Computed values

According to PBEsol ΔSCF on r2SCAN+rVV10 geometries, a surface Ge atom (bonded to 3 Ge, and to Al of the adsorbate; 0.3 Å below the adsorbate-free surface's top heavy atom) beside intact adsorbed AlCl3 on bare Ge(100) in the p(2×2) buckled-dimer reconstruction (coverage 0.78 per nm²) (remark: its lab check passed, but had no case like this; a 3p hole stands in for the 3d one) has a Ge 3d5/2 binding energy (referenced to the vacuum level of the adsorbate-free surface, calibrated to one measured line) of 33.64 eV and a binding energy offset of the germanium 3d5/2 photoemission peak from the substrate's own peak of -0.18 eV.